We ran rev-vdW-DF2 on WF$_{6}$* on Si-terminated tetragonal WSi$_{2}$(112) with F* preadsorbed at 14.5 nm⁻² (1.24 nm² cell) (remark: the surface itself rearranges; the layer rearranges into a lower form than its reference; may include a further rebuilding of the surface) and found that its maximum W-F bond length within the adsorbate is 1.88 angstrom.